Calculated properties

According to B2GP-PLYP-D3(BJ)//ωB97X-D3(BJ), the gas-phase dissociative ionization e⁻ + SnMe3(OiPr) → SnMe3⁺ + OiPr + 2 e⁻ (remark: not checked against measurements) has a thermodynamic threshold (T = 0 K) of 9.93 eV.

At the B2GP-PLYP-D3(BJ)//ωB97X-D3(BJ) level, the gas-phase dissociative ionization e⁻ + InH(NEt2) → In(NEt2) + H⁺ + 2 e⁻ (remark: not checked against measurements) shows a thermodynamic threshold (T = 0 K) of 14.46 eV.

At the B2GP-PLYP-D3(BJ)//ωB97X-D3(BJ) level, the gas-phase ion-pair formation e⁻ + InMe(PH3) → InMe⁻ + PH3⁺ + e⁻ (remark: not checked against measurements) shows a thermodynamic threshold (T = 0 K) of 9.76 eV.

According to PBE0-D3(BJ)//ωB97X-D3(BJ), the Cl⁻ + GeClI⁺ ion-pair channel of gas-phase GeCl$_{2}$I under electron impact (remark: not checked against measurements) has a thermodynamic threshold (T = 0 K) of 8.00 eV.

According to CCSD(T)//ωB97X-D3(BJ), the gas-phase dissociative ionization e⁻ + BCl2(OEt) → BCl(OEt) + Cl⁺ + 2 e⁻ (remark: not checked against measurements) has a thermodynamic threshold (T = 0 K) of 18.03 eV.

At the PBE0-D3(BJ)//ωB97X-D3(BJ) level, the gas-phase dissociative ionization e⁻ + SnF4(OMe2) → SnF3(OMe2) + F⁺ + 2 e⁻ (remark: not checked against measurements) shows a thermodynamic threshold (T = 0 K) of 22.01 eV.

According to PBE0-D3(BJ)//ωB97X-D3(BJ), the gas-phase ion-pair formation e⁻ + MoMeF2 → MoF2⁻ + CH3⁺ + e⁻ (remark: not checked against measurements; a ground state's spin is unsure) has a thermodynamic threshold (T = 0 K) of 11.22 eV.

At the PBE0-D3(BJ)//ωB97X-D3(BJ) level, the reaction WO$_{2}$Cl$_{2}$(g) + e⁻ → WOCl$_{2}$⁻(g) + O(g) (remark: not checked against measurements) shows a thermodynamic threshold (T = 0 K) of 5.05 eV.

At the PBE0-D3(BJ)//ωB97X-D3(BJ) level, the EI fragmentation C$_{2}$F$_{5}$CH$_{2}$OH + e⁻ → [CH$_{2}$OH]⁺ + C$_{2}$F$_{5}$ + 2e⁻ (gas phase) (parent molecule: 2,2,3,3,3-pentafluoro-1-propanol) shows a thermodynamic threshold (T = 0 K) of 11.37 eV.

According to r2SCAN-D4//ωB97X-D3(BJ), dissociative electron ionisation of an isolated AlH$_{2}$F molecule into AlH$_{2}$⁺, atomic fluorine and 2 outgoing electrons (remark: not checked against measurements) has a thermodynamic threshold (T = 0 K) of 13.93 eV.

At the ωB97M-V//ωB97X-D3(BJ) level, the gas-phase dissociative electron attachment e⁻ + MoEtCl3 → MoCl3 + C2H5⁻ (remark: not checked against measurements) shows a thermodynamic threshold (T = 0 K) of 2.37 eV.

According to B2GP-PLYP-D3(BJ)//ωB97X-D3(BJ), the gas-phase dissociative ionization e⁻ + CFClBr → CFBr + Cl⁺ + 2 e⁻ (remark: not checked against measurements) has a thermodynamic threshold (T = 0 K) of 15.50 eV.

At the PBE0-D3(BJ)//ωB97X-D3(BJ) level, the Mn(CO)5⁺ + H + 2e⁻ channel in electron ionization of gaseous MnH(CO)5 (remark: not checked against measurements) shows a thermodynamic threshold (T = 0 K) of 10.25 eV.

According to ωB97M-V//ωB97X-D3(BJ), the gas-phase dissociative electron attachment e⁻ + WO(NMe2) → WO + NMe2⁻ (remark: not checked against measurements; a ground state's spin is unsure) has a thermodynamic threshold (T = 0 K) of 2.96 eV.

At the PBE0-D3(BJ)//ωB97X-D3(BJ) level, the gas-phase dissociative ionization e⁻ + ZnEtBr → ZnBr⁺ + C2H5 + 2 e⁻ (remark: not checked against measurements) shows a thermodynamic threshold (T = 0 K) of 11.49 eV.

At the PBE0-D3(BJ)//ωB97X-D3(BJ) level, the TaI$_{2}$ + I⁻ channel of DEA to gaseous TaI$_{3}$ (remark: not checked against measurements; a ground state's spin is unsure) shows a thermodynamic threshold (T = 0 K) of 0.42 eV.

According to ωB97M-V//ωB97X-D3(BJ), the gas-phase dissociative ionization e⁻ + GeMe2(vinyl) → GeMe2 + C2H3⁺ + 2 e⁻ (remark: not checked against measurements; a structure keeps a stray imaginary mode) has a thermodynamic threshold (T = 0 K) of 10.85 eV.

According to PBE0-D3(BJ)//ωB97X-D3(BJ), the gas-phase ion-pair formation e⁻ + Ge(OMe)3 → Ge(OMe)2⁻ + OCH3⁺ (rearranged) + e⁻ (remark: not checked against measurements) has a thermodynamic threshold (T = 0 K) of 8.49 eV.

At the ωB97M-V//ωB97X-D3(BJ) level, the electron-induced loss of a singly charged fluorine cation from gas-phase CH$_{2}$FCHF leaving neutral CH$_{2}$FCH and 2 free electrons (parent molecule: 1,2-difluoroethyl radical) (remark: not checked against measurements; a ground state's spin is unsure) shows a thermodynamic threshold (T = 0 K) of 22.69 eV.

At the PBE0-D3(BJ)//ωB97X-D3(BJ) level, the electron-induced loss of a singly charged hydrogen cation from gas-phase BHBr leaving neutral BBr and 2 free electrons (remark: not checked against measurements) shows a thermodynamic threshold (T = 0 K) of 16.58 eV.

According to CCSD(T)//ωB97X-D3(BJ), the ionizing electron–SiCl$_{2}$(NH$_{2}$) collision in the gas phase that yields the SiCl$_{2}$ cation, a neutral NH$_{2}$ fragment and 2 free electrons (remark: not checked against measurements) has a thermodynamic threshold (T = 0 K) of 12.34 eV.

At the CCSD(T)//ωB97X-D3(BJ) level, the gas-phase dipolar dissociation e⁻ + WS → W⁺ + S⁻ + e⁻ (remark: not checked against measurements; some of this molecule's thresholds have a large triples correction; a ground state's spin is unsure) shows a thermodynamic threshold (T = 0 K) of 10.76 eV.

According to r2SCAN-D4//ωB97X-D3(BJ), the gas-phase ion-pair formation e⁻ + HfEtCl3 → HfEtCl2⁺ (rearranged) + Cl⁻ + e⁻ (remark: not checked against measurements) has a thermodynamic threshold (T = 0 K) of 8.59 eV.

At the B2GP-PLYP-D3(BJ)//ωB97X-D3(BJ) level, the gas-phase dissociative electron attachment e⁻ + SnH2(NHMe2) → SnH(NHMe2) + H⁻ (remark: not checked against measurements) shows a thermodynamic threshold (T = 0 K) of 2.17 eV.

At the ωB97M-V//ωB97X-D3(BJ) level, the electron-attachment-induced fragmentation of an isolated (AlBr$_{3}$)2 cluster into AlBr$_{3}$⁻ and AlBr$_{3}$ (remark: not checked against measurements) shows a thermodynamic threshold (T = 0 K) of -0.21 eV.

At the ωB97M-V//ωB97X-D3(BJ) level, the gas-phase ion-pair formation e⁻ + TeCl(NMe2) → TeCl⁻ + NMe2⁺ + e⁻ (remark: not checked against measurements; a ground state's spin is unsure; the ion is taken intact, though it has a lower isomer) shows a thermodynamic threshold (T = 0 K) of 8.44 eV.

At the B2GP-PLYP-D3(BJ)//ωB97X-D3(BJ) level, the gas-phase dissociative electron attachment e⁻ + HNEt2 → CH3CH2NHCH2⁻ + CH3 (parent molecule: diethylamine) (remark: not checked against measurements) shows a thermodynamic threshold (T = 0 K) of 3.80 eV.

According to CCSD(T)//ωB97X-D3(BJ), the gas-phase ion-pair formation e⁻ + ScCl2(OEt) → ScCl(OEt)⁺ + Cl⁻ + e⁻ (remark: not checked against measurements) has a thermodynamic threshold (T = 0 K) of 8.08 eV.

According to ωB97M-V//ωB97X-D3(BJ), the gas-phase dissociative ionization e⁻ + SnHEt → SnH + C2H5⁺ + 2 e⁻ (remark: not checked against measurements) has a thermodynamic threshold (T = 0 K) of 10.09 eV.

According to PBE0-D3(BJ)//ωB97X-D3(BJ), the electron-induced loss of a singly charged chlorine cation from gas-phase Mo(O)HCl leaving neutral Mo(O)H and 2 free electrons (remark: not checked against measurements) has a thermodynamic threshold (T = 0 K) of 17.61 eV.

At the r2SCAN-D4//ωB97X-D3(BJ) level, the gas-phase dissociative electron attachment e⁻ + Se(NMe2)2 → Se(NMe2) + NMe2⁻ (remark: not checked against measurements) shows a thermodynamic threshold (T = 0 K) of 1.14 eV.

According to B2GP-PLYP-D3(BJ)//ωB97X-D3(BJ), the gas-phase dissociative electron attachment e⁻ + MoMeF5 → MoMeF4⁻ + F (remark: not checked against measurements) has a thermodynamic threshold (T = 0 K) of 0.46 eV.